First-principles data

Formula, Case, Functional, Remark, Result
a free-standing (110) film of 6 cation layers cut from tetragonal (P42/nmc) HfO2, "indexed on a 3.6 × 3.6 × 5.2 Å cell, with 2 NH3 taken up on each face per 26 Å² cell", PBEsol on r2SCAN+rVV10 geometries, "not checked against measurements; the film left that phase as it relaxed, and what it became depends on the search; the phase may yet survive in DFT; the bare film was held to its symmetry", "energy change from the bare film (per NH3 taken up, negative if favorable) -1.366 eV"
"slab model of the orthorhombic Pbcn ZrO2 (101) surface (free-standing, 8 cation layers)", "Miller indices referred to a 5.0 × 5.6 × 5.2 Å cell, 3 H2O adsorbed per 41 Å² surface cell on each side", r2SCAN on r2SCAN+rVV10 geometries, "the same calculation in r2SCAN+rVV10 missed its lab check; the Pbcn crystal isn't quite a minimum; rough, as the bare film leaves this phase", "energy change from the bare film (per H2O taken up, negative if favorable) -1.060 eV"